First-principles data

PdPtNi2Ge2 (palladium platinum nickel germanide) (No. 99), Si-on-Ge substitution (next to 4 Ni, 1 Pd and 4 Pt), on 1 of 8 sublattice sites by optB88-vdW → density of states within about 0.4 eV of the Fermi energy 0.246 states/eV per atom
CsCl-type CsH (Pm-3m), (110) surface, 10.5 Å film by WC (remark: doubtful: the pseudopotential, basis or grid may have caused an error) → computed electronic band gap 2.43 eV [experiment: CsH (Fm-3m): band gap 4.4 eV (at zero pressure)]
Y2In4O9 (yttrium indium oxide) (No. 8) by SevenNet-l3i5 (machine-learned potential) → G_Hill 32.53 GPa, VRH-averaged elastic modulus E 90.54 GPa, maximum phonon frequency at Γ (simulation cell) 597.6 1/cm, ΔH_mix relative to Y2O3 (C2/m) and In2O3 (C2/m) -3.800 meV atom⁻¹, Poisson's ratio (Hill) 0.392, longitudinal sound speed in the polycrystalline material 5.299 km/s
Al1 As1 Ga1 N1 (No. 31), (100)-oriented surface, thickness t = 5.2 Å by PBEsol → electron affinity 4.31 eV
MnRh5Se8 (manganese rhodium selenide) (No. 119) by HSE06 (remark: doubtful) → maximum atom-resolved spin moment 4.167 μ_B
CaAuInGa (C2/m) by PBEsol → incompressibility 70 GPa
cesium hexafluoroaurate (No. 148), (11-20)-oriented surface, thickness t = 8.0 Å by HISS → IP 11.44 eV
zinc tetracyanoborate (No. 164) by rev-vdW-DF2 → V/N 15.1 Å^3/atom
Li2TlCl3 (lithium thallium chloride) (No. 71) by vdW-DF-C09 (remark: without LO-TO splitting) → highest optical phonon frequency at Γ 367 1/cm
Mg2Cd3S5 (Imm2) by HSE06 → V/N 24.3 Å^3/atom
La2ZrPd9 intermetallic (No. 123), neutral vacancy on the Pd sublattice (site 4 of 4), 24-atom host supercell by PBEsol → density of states within about 0.4 eV of the Fermi energy 0.225 states/eV per atom
Ni6AuCu2Sn3 intermetallic (No. 139), neutral interstitial H atom, 24-atom host supercell by r2SCAN+rVV10 → density of states within about 0.4 eV of the Fermi energy 0.491 states/eV per atom
HfRuPdGa intermetallic (No. 119), neutral vacancy on the Ga sublattice, supercell size: 32 atoms, reference: pure elements by r2SCAN → formation enthalpy 2.82 eV
SrMg6Ga2 intermetallic (No. 123), neutral vacancy on the Mg sublattice (site 3 of 3), supercell size: 36 atoms, reference: pure elements by rev-vdW-DF2 (remark: doubtful: it includes the strain energy of another functional's geometry) → formation enthalpy 1.15 eV
TaMoRuCoRh4 (Amm2) by HISS+SOC → computed electronic band gap 0.00 eV
Ta3In2Se6 (tantalum indium selenide) (No. 155), (10-11)-oriented surface, thickness t = 15.1 Å by PBEsol → surface energy per unit area 0.99 J/m²
Ba2LaNbO6 (barium lanthanum niobium oxide) (No. 12), Ir-on-Nb substitution, on 1 of 4 sublattice sites by r2SCAN → total spin magnetic moment of the cell 2 μ_B
B-type yttrium oxide, Ge-on-O substitution (site 3 of 5), on 1 of 27 sublattice sites by Hartree-Fock → total spin magnetic moment of the cell 2 μ_B, maximum atom-resolved spin moment 0.879 μ_B
NbRh2Al (P4/mmm) by PET-OMat-S (machine-learned potential) → lowest optical phonon frequency at Γ (imaginary shown as negative) 126.8 1/cm
La2Pd6Al (R-3m), (10-11) surface, 9.6 Å film by r2SCAN → surface energy per unit area 1.17 J/m²
Cu11Al (P-62m), (10-10) surface, 3.8 Å film by HSEsol → computed electronic band gap 0.00 eV
CrRu5 intermetallic (No. 1) by SOGGA → density of states within about 0.4 eV of the Fermi energy 0.891 states/eV per atom
Sc4FeCo3 intermetallic (No. 139), (100)-oriented surface, thickness t = 4.3 Å by r2SCAN+rVV10 → density of states within about 0.2 eV of the Fermi energy 0.820 states/eV per atom, DOS spin polarization near EF -42.35 %, maximum atom-resolved spin moment 2.595 μ_B
Mg3CuAl3Ge2 (magnesium copper aluminum germanide) (No. 189) by HSE06 → density of states within about 0.2 eV of the Fermi energy 0.272 states/eV per atom